DFT results

Crystal  Space group  Method  V/N [A^3/atom]
monoclinic Sc$_{4}$CO  P2/m  DFT-PBEsol  16.2
NiSe6IBr  P1  rVV10  27.5
monoclinic Sn$_{2}$Te$_{3}$  C2/m  DFT (LDA)  30.5
tetragonal Sc$_{4}$IrPd$_{3}$  P4/mmm  DFT-PBEsol  17.1